Simulation summary

r²SCAN+rVV10 predicts that Hf(NEt2)4 adsorbed on Si(100)-(2×1), with one H on each dimer atom (associative (non-dissociative) adsorption at 0.42 nm⁻²) has a deformation energy of the surface of 0.01 eV, a deformation energy of the adsorbate of 0.08 eV, an interaction energy of the deformed adsorbate and surface of -0.85 eV and a nonlocal dispersion term of the adsorption energy of -0.66 eV.

PBE0-D3(BJ) on r²SCAN+rVV10 geometries predicts that the reaction P=O + H2O → P(OH)-OH of one molecule with one P=O bond in BPSG with an atomic ratio B:P:Si = 3:2:14 (modeled as Si28B6P4O75) (at one 1.46 Å bond picked for a low product, with the attacked P bonded to 4 O, and the double bond's O to 1 P) (remark: barely checked against measurements; the glass is a bond-switching model; probably about 0.2 eV too low, to judge by coupled cluster on molecules) has a transition-state energy (relative to the free gas and the empty glass) of 1.52 eV.

rev-vdW-DF2//r²SCAN+rVV10 gives the reaction butanal → butanal* (bound by its C and its O) on amorphous TiO2 with 4.1×10¹⁴ OH/cm² (cell footprint 1.46 nm²) (remark: not checked against measurements; one patch of a glass that a learned potential made) a reaction energy (from the separated reactants to the adsorbed products) of -0.69 eV.

HSE06 (relaxed in HSE06) gives N on O's site in amorphous In-Ga-Zn oxide (In:Ga:Zn = 1:2:1) (at an O site originally bonded to Ga at 1.86 Å, In at 2.06 Å, In at 2.16 Å) (remark: a learned potential made the glass; not checked against measurements, and a related check on crystals missed; one site in one model; may include the glass's own relaxation) an effective correlation energy U of 0.31 eV.

PBEsol gives wurtzite AlN with Mg on 8.33% of the cation sites and Ta on 4.17% of the cation sites (stress-free, one quasi-random Al42Mg4Ta2N48 cell) (remark: the same calculation in r2SCAN+rVV10 missed its lab check) an optical permittivity perpendicular to c of 4.76 and an optical permittivity along c of 5.02.

HSE06 predicts that a near-interface H interstitial at Al2O3 on GaN(0001) (interface 2: Al2O3 on the (000-1) N-terminated face of GaN, site 5.1 Å into the GaN, bonded to 1 N at q = +1, to 3 Ga at q = -1) (remark: one site in one model; a metastable level; this method missed its lab check) has a transition level above valence band of GaN (0/-1) of 1.94 eV, a transition level below conduction band of GaN (0/-1) of 1.27 eV, a transition level above valence band of amorphous Al2O3 (0/-1) of 3.43 eV and a transition level below conduction band of amorphous Al2O3 (0/-1) of 2.01 eV.

rev-vdW-DF2 gives SiH3F adsorbed on the (111) facet of NiSi2 with Si as the terminating layer (remark: this method missed its lab check) an adsorption energy (negative if bound) of -0.25 eV and a formation energy (against HF(g), SiH4(g) and H2(g)) of -1.35 eV.

r²SCAN+rVV10 gives an unsupported 6-cation-layer HfO2 (-111) slab cleaved from the monoclinic P21/c phase (bare, doped with 1 Nb for Hf and 1 N for O per 44 Å² cell, dopants in the outermost cation layer) (remark: not checked against measurements; the k-mesh can miss a band edge) an ionisation energy (face near the dopants) of 6.63 eV, an ionisation energy (far face) of 6.85 eV, an electron affinity (face near the dopants) of 3.20 eV, an electron affinity (far face) of 3.42 eV and a calculated band gap (counting any surface states) of 3.4 eV.

scalar-relativistic ωB97M-V predicts that the C + Sn system (two neutral atoms in free space) (lowest electronic state found, head-on collision, vs. center-of-mass energy) (remark: not checked against measurements) has a distance of closest approach (at 1 eV) of 1.550 Å, a distance of closest approach (at 3 eV) of 1.470 Å, a distance of closest approach (at 10 eV) of 1.312 Å, a distance of closest approach (at 30 eV) of 1.105 Å, a distance of closest approach (at 100 eV) of 0.848 Å and a distance of closest approach (at 300 eV) of 0.634 Å.

HSE06 gives Mg on Ta's site in ferroelectric LiTaO3 (R3c) (remark: this charge state isn't settled) a distance from the Mg atom to its nearest neighbour, O (charge -3) of 2.05 Å and a displacement of the Mg atom from the lattice site (charge -3) of 0.10 Å.

r²SCAN + Boltzmann transport with electron-phonon scattering predicts that CsCl-type LuPd (remark: this method missed its lab check) has a phonon-limited resistivity at 295 K of 7.77 μΩ cm and an electron mean free path at 295 K, as ρλ over the phonon-limited resistivity of 10.8 nm.

rev-vdW-DF2 predicts that gaseous Cu2(C14H25N2O)2 (C14H25N2O has SMILES COC(=NC1CCCCC1)[N-]C1CCCCC1) (from the crystal with space group P21/c, 2 formula units per primitive cell) has a dipole moment of 0.07 D, a mean Cu-N bond length of 1.872 Å and a mean bridged Cu-Cu distance of 2.450 Å.

r²SCAN+rVV10 predicts that Li-P co-doped wurtzite GaN with 8.33% Li and 8.33% P on the cation sites (stress-free, Ga40Li4P4N48 SQS supercell, one configuration) has a density of 5.618 g/cm³, an effective polar phonon frequency (perpendicular to c) of 505 cm-1 and an effective polar phonon frequency (along c) of 458 cm-1.

HSE06 gives an N vacancy near the interface of a Si3N4 layer on the polar faces of Al0.25Ga0.75N (5.8 Å into the Al0.25Ga0.75N from interface 2 (N-face (000-1) Al0.25Ga0.75N against Si3N4), site bonded to 2 Al + 2 Ga) (remark: one site in one model; this method missed its lab check) a transition level above valence band of Al0.25Ga0.75N (+3/+2) of 0.87 eV, a transition level below conduction band of Al0.25Ga0.75N (+3/+2) of 2.85 eV, a transition level above valence band of amorphous Si3N4 (+3/+2) of 0.47 eV, a transition level below conduction band of amorphous Si3N4 (+3/+2) of 3.97 eV, a transition level above valence band of Al0.25Ga0.75N (+2/+1) of 0.91 eV and a transition level below conduction band of Al0.25Ga0.75N (+2/+1) of 2.81 eV.

PBE0-D3(BJ)//ωB97X-D3(BJ) gives gaseous SbHCl (name: chlorohydridoantimony) (remark: not checked against measurements) a vertical ionization energy of 8.56 eV, an adiabatic ionization energy of 8.51 eV, a vertical electron affinity of 1.45 eV, an adiabatic electron affinity of 1.58 eV and an anion vertical detachment energy of 1.65 eV.

rev-vdW-DF2 gives the band of the umbrella of SiH3 bonded to C (mixed with the bend of SiH bonded to three C; one mode per cell) at the reacting site after the step SiH4(g) → SiH3* + H* (at two bonded surface atoms (bare Si and bare C)) on otherwise hydrogen-terminated 4H-SiC(11-20) surface (cell covering 1.1 square nanometres) (remark: the product may have lower forms) a harmonic wavenumber of 951 cm-1.

r²SCAN+rVV10 predicts that polar orthorhombic (Pca21) Hf0.5Zr0.5O2 with Ga on 3.12% of the cation sites and F on 1.56% of the anion sites (unstressed, one Zr16Hf15GaO63F SQS, uniform polarization inversion, polar → tetragonal → reversed polar) has a mean travel of the anions relative to the cations of 0.547 Å and an effective charge of an anion over its travel of -1.93 e.

r2SCAN predicts that an O vacancy holding one H (charge +1) in a-In–Ga–Zn–O with cation ratio In:Ga:Zn = 10:1:1 (remark: not checked against measurements; a learned potential made the glass; without the cell's charged background, about 0.2 eV higher per unit of positive charge; with the core hole its sign may differ) has an initial-state O 1s binding-energy shift (averaged over the O within 4 Å of the defect, relative to the same atoms without it, mean over 12 sites) of 0.12 eV, an initial-state O 1s binding-energy shift (averaged over the O within 4 Å of the defect, relative to the same atoms without it, lowest of 12 sites) of -0.03 eV and an initial-state O 1s binding-energy shift (averaged over the O within 4 Å of the defect, relative to the same atoms without it, highest of 12 sites) of 0.19 eV.

scalar-relativistic r²SCAN gives the O + Y system (two neutral atoms in free space) (lowest of the calculated electronic states) an energy of the next electron configuration found above the lowest (0.6 Å apart) of 0.60 eV, an energy of the next electron configuration found above the lowest (0.7 Å apart) of 0.17 eV, an energy of the next electron configuration found above the lowest (0.8 Å apart) of 0.43 eV, an energy of the next electron configuration found above the lowest (0.9 Å apart) of 0.33 eV and an energy of the next electron configuration found above the lowest (1 Å apart) of 0.80 eV.

rev-vdW-DF2 gives the dissociation of adsorbed SiIOH into adsorbed OH and SiI on the Si-terminated (112) surface of tetragonal MoSi2 (remark: this method missed its lab check; no saddle, as the path falls straight to the products; further bonds break past the saddle) an energy of the proposed path's top above the adsorbed reactant of 0.09 eV.

r²SCAN-D4//ωB97X-D3(BJ) gives the gas-phase dissociation Zr(allyl)Cl3 → Zr(allyl)Cl2 + Cl (remark: not checked against measurements) a bond dissociation energy at 0 K of 4.42 eV.

r2SCAN predicts that Li interstitial in a-MgSiO3 (in charge state +1, mean value across supercells) (remark: a learned potential made the glass) has a Bader charge of Li (at the start of migration) of 0.92 e, a net spin moment (at the start of migration) of 0 μB, a distance from Li to its nearest atom (at the start of migration) of 1.88 Å and a strain energy of the glass (at the start of migration) of 0.35 eV.

r²SCAN on r²SCAN+rVV10 geometries predicts that a surface O atom (bonded to H and 3 Mg, and to Mg of the adsorbate; 0.1 Å above the adsorbate-free surface's top heavy atom; one of 2 alike) beside the adsorbed product of the step O-Mg(C5H5)* + H2O → O-Mg(OH)* + CpH (earlier: MgCp2 binds at O-H and loses Cp as CpH) on hydroxyl-terminated MgO(111) with 13.1 bridging OH groups per square nanometer (surface concentration Γ = 1.09 nm⁻²) (remark: the product may have lower forms) has a Bader charge of O (ground state) of -1.49 e, a Bader charge of O (with the core hole, counting its charge) of -0.89 e and a range of the initial-state O 1s shifts over the like atoms (highest less lowest) of 0.11 eV.

PBE0-D3(BJ) predicts that the gas-phase reaction InMe2 → InMe + Me (remark: not checked against measurements) has a bond dissociation enthalpy at 298 K of 112.4 kJ/mol and a reaction entropy at 298 K and 1 bar of 114 J/(mol K).

r²SCAN+rVV10 gives B3-type AlN with cation-site occupancies of 25% Ca and 25% Hf (stress-free, Al24Ca12Hf12N48 SQS supercell, one configuration) a volume per cation site of 26.23 Å³.

rev-vdW-DF2//r²SCAN+rVV10 gives the reaction O-H* + Mo(PhEt)2 → O-Mo(PhEt)(PhEt·H)* (Mo(PhEt)2 = bis(ethylbenzene)molybdenum) at a full inhibitor layer of butylphosphonic acid (bound by BuPO3H2 + OH* → PC4H10O3* + H2O; 5.4 per nm²), less one molecule per cell, on amorphous Al2O3 with 7.2×10¹⁴ OH/cm² (cell footprint 1.11 nm²) (remark: not checked against measurements; crowded by its periodic images; from a constrained structure, not a true saddle; one patch of a glass that a learned potential made; the reference layer relaxed to a lower form; the slab has a lower form) an activation barrier (from the adsorbed state) of 8.90 eV.

r2SCAN gives S on O's site next to a vacancy of O in alpha-quartz SiO2 (P3221) (net spin 1 μB at charge -1 and 0 μB at charge -2, in a metastable form at charge -1) (remark: the same atoms are lower as another defect; it has rearranged away from the named sites; such values missed their lab check) a relaxation energy (charge -1, from the geometry of charge -2) of 2.86 eV.

HSE06 predicts that Sr-Ti co-doped wurtzite GaN with 8.33% Sr and 8.33% Ti on the cation sites (stress-free, Ga40Sr4Ti4N48 SQS supercell, one configuration) (remark: not checked against measurements) has a static permittivity perpendicular to c (at fixed strain) of 10.71 and a static permittivity along c (at fixed strain) of 12.93.

transition-state theory on optB88-vdW//r²SCAN+rVV10 gives the reaction MoO2Cl2 → MoO2Cl* + Cl* at a full inhibitor layer of 1-hexyne (bound by BuCCH → C6H9* + ½ H2; 5.9 per nm²), less one molecule per cell, on bare Mo(110) (1.54 nm² cell, gas at 10 Pa) (remark: not checked against measurements; from a constrained structure, not a true saddle; the rate leaves out the wait in a deeper state, so may be far too fast; the top may be a constrained point on the way into the layer; with estimated vibrations) a log10 of the rate constant of the reaction from the adsorbed state in s⁻¹ (400 °C) of 8.1.

r2SCAN gives Zn on the Al site at the (101)[010] symmetric tilt grain boundary in θ-CuAl2 (lowest-energy site, one solute atom per 0.92 nm²) (remark: a lower structure of the clean boundary exists) a shortest Zn-Cu distance from the solute of 2.41 Å, a shortest Zn-Al distance from the solute of 2.60 Å, a Bader charge of the Zn solute of -0.33 e and a Voronoi volume of the Zn solute of 14.3 Å³.

DD-RSH-CAM gives a substitutional H impurity at the O site (H(O)) in tungsten trioxide (P2_1/c) (4e position, CN = 2 (W), average neighbour distance 1.91 Å) (remark: a lower state may be missing; a further charge may be stable; this method missed its lab check) a highest stable charge of 1 e and a lowest stable charge of 0.00 e.

HSE06 on r²SCAN geometries predicts that an In atom (bonded to 6 O; 3.84 Å from the defect) at an O vacancy (charge 0; the missing O was bonded to 4 In; nearest metals In at 2.1 Å, In at 2.2 Å, In at 2.6 Å, In at 2.7 Å and Zn at 3.3 Å) in amorphous In-Zn mixed oxide with a molar In-to-Zn ratio of 5:1 (remark: such values missed their lab check, which had only other elements; a learned potential made the glass; the structure isn't a minimum in HSE06) has a quadrupole coupling C_Q of ¹¹⁵In of 200 MHz.